PBE+D3(BJ) gives Hf2ZrS2Se4 (space group Cm, monoclinic) (under 2 GPa pressure) a computed direct band gap of 0.446 eV.
HSE06@PBE predicts that SnGeO2 (space group P4mm) has a computed energy band gap of 1.4 eV.
GGA-PBEsol predicts that Mg3Co5O8 (space group Pm) (remark: not the ground state) has a mean bond length between the Co site and its 4 nearest neighbours of 1.952 Å.
GGA-PBEsol gives Hf5Zr2C7 (space group I4/mmm, tetragonal) (biaxial ε∥ = -3%, (001) plane) a computed energy band gap of 0.0 eV.